Computed values

[PBEsol on HSE06 geometries] o-hafnium oxide [Pca2_1], point defect W_Hf, charge -2, spin 1, about C1 symmetry, nucleus: Hf with 7 O at 2.04 to 2.30 Å and 1 W at 2.88 Å, 2.88 Å from the atom with the most spin (remark: this charge is never the stable one; the electron may be partly the host's own): spin density integrated over the atom's Voronoi cell = -0.016 electrons
[DD-PBE0 on HSE06 geometries] 4H-SiC [P63mc], Be on Si's site next to Ti on Si's site, 4H polytype, charge 0, spin 1, on the hexagonal site of Si and the quasi-cubic site of Si, about Cs symmetry, nucleus: Si with 4 C at 1.87 to 1.90 Å, 1.87 Å from the atom with the most spin, mean of 2 alike: spin density integrated over the atom's Voronoi cell = 0.010 electrons